At the r²SCAN level, CsCl-type rubidium hydride shows a net magnetization of 0.0 μB per atom.
At the r²SCAN level, NpCa₂LiO₆ (P2₁/c) shows an E_form of -2.9 eV/atom.
At the r²SCAN level, In₂C₃N₆ (C2/m) shows a net magnetization of 0.0 μB per atom.
At the r2SCAN+rVV10 level, lithium thiophosphate (Li₃PS₄) (I4̄3m) shows a net magnetization of 0.0 μB per atom.
At the r²SCAN level, RhYb₂H₆ (Fm3̄m) shows a net magnetization of 0.0 μB per atom.
Experiment gives Co2B (I4/mcm) a density of 8100 kg/m³, or 8.1 g/cm³. At the r2SCAN+rVV10 level, dicobalt boride (Co₂B) (I4/mcm) shows a density of 8.34 g cm⁻³, an energy relative to the most stable decomposition products of 7 meV per atom, a cohesive energy of the solid of 5.62 eV/atom and an electronic density of states at the Fermi level N(E_F) of 0.42 per eV per atom.
At the PBEsol level, HgBi₂Se₂Cl₄ (C2/m) shows an E_form of -0.8 eV/atom.
According to DD-RSH-CAM, TlSmS2 (R-3m) (remark: 4f levels left out) has a computed difference between the lowest direct and fundamental band gaps (E_dir − E_g) in DD-RSH-CAM of 0.87 eV.
At the r2SCAN, of the electrons alone level, KF₂ (C2/m) shows an optical birefringence of 0.572 and an index of refraction (n) of 1.590.
At the DD-r2SCANH with spin-orbit coupling level, LuAlB2O6 (C2/c) shows a computed bandgap of 9.7 eV.
According to r²SCAN, AuRbCs (Pnma) has an E_form of -0.2 eV/atom.
According to PBEsol, Sn₄Sc (Cmcm) (wavelength: 633, thickness: 10) has a lowest plasma energy ħω_p over all polarisations of 4.74 eV, a second-largest principal plasma energy ħω_p as a fraction of the largest of 0.89, a reflectance R at λ = 633 nm of 76 %, a LSPR quality factor −ε′/ε″ (λ = 633 nm) of 0.97, a color coordinate L* of 88 and an a* (CIE 1976 L*a*b*) of 3.
At the r²SCAN level, PbInSe2 (R-3m) shows an E_form of -0.6 eV/atom.
At the HSE06 level, KB₄O₆F (R3) shows a computed bandgap of 7.2 eV.
According to DD-r2SCANH with spin-orbit coupling, ZnICl (Cmc2₁) has a bandgap difference (lowest direct − fundamental, DD-r2SCANH) of 0.00 eV.
According to r²SCAN, IrCaAs (P2₁3) has a r2SCAN square-wire resistivity ρ (w = 8 nm, T = 300 K) of 71.7 uOhm cm.
According to r²SCAN, Ir₃DyB₂ (P6/mmm) has a phonon-limited resistivity at 300 K along the most conductive direction (r2SCAN) of 29.50 uOhm cm, a r2SCAN electrical resistivity anisotropy ratio (max/min) of 2.66, a ρ_ph(77 K) from Ziman's formula with r2SCAN of 10.58 uOhm cm, a phonon-limited temperature coefficient of resistivity α (r2SCAN, 300 K) of 0.356 % per K, a r2SCAN Drude scattering time τ at 300 K of 5.0 fs and a r2SCAN plasma frequency of 4.42 eV.
At the r²SCAN level, Re₂MoB₄C (P3m1) shows an E_form of -0.3 eV/atom.
At the r²SCAN level, Al₂Ti₅C₃ (R3̄m) shows a net magnetization of 0.0 μB per atom.
According to PBE, CaGaSiN3 (Cc) has a net magnetization of 0.0 μB per atom.
At the r2SCAN+rVV10 level, Bi₃CuLa₅ (P6₃/mcm) shows a max. atomic moment of 0.31 μ_B, a spontaneous magnetization of 0.11 T, a spin polarization ratio at the Fermi energy (absolute value) of 4 % and a magnetic energy difference ΔE = E_other − E_FM (lowest-energy other order) of 10 meV per magnetic atom.
At the isotropic Eliashberg theory in PBEsol level, RuAcH₃ (Pm3̄m) shows a superconducting critical temperature T_c from the isotropic Eliashberg equations of 2.6 K.
According to PBE, LiBaAu (P-6m2) has a density of 6.42 g cm⁻³, an energy relative to the most stable decomposition products of -7 meV per atom, a cohesive energy of the solid of 2.72 eV/atom and an electronic density of states at the Fermi level N(E_F) of 0.40 per eV per atom.
According to PBEsol, Y2TcRu2Al (C2/m) has a V/N of 18 Å³ per atom.
At the r²SCAN level, Tl₂LuLi (I4/mmm) shows a V/N of 23 Å³ per atom.
According to the Bethe-Salpeter equation (on r2SCAN's bands), MgCaAs₂O₇ (C2) (gap: G0W0) has a BSE binding energy of the lowest singlet exciton of 0.842 eV, an energy of the first bright exciton relative to the lowest singlet exciton of 0.000 meV, an offset above S_1 of the lowest singlet exciton that is not optically dark of 0.000 meV, a total oscillator strength f_tot of the first bright exciton of 0.59 per nm³, a first bright exciton's oscillator strength in its most strongly absorbed polarisation of 1.8 per nm³ and a singlet–triplet exchange splitting of the lowest exciton of 441.7 meV.
According to r2SCAN+rVV10, Sc₄NaSe₅ (Immm) has a V/N of 21 Å³ per atom.
At the PBEsol level, Pd₄Na₇As (P3m1) shows an E_form of -0.1 eV/atom.
At the r²SCAN level, Rb₂KO₃N (I4cm) shows an E_form of -1.0 eV/atom.
According to a learned potential, Reuss's bound at 300 K, on a structure that the potential relaxed and DFT didn't, HoPdPt4 (F-43m) has a MLFF Reuss bound on the bulk modulus at T = 300 K of 194.8 GPa.
At the HSE06 level, TaNaTeS (R3m) shows a computed minimum direct band gap of 1.58 eV.
At the r²SCAN level, SnSbTe (P4/nmm) shows a net magnetization of 0.0 μB per atom.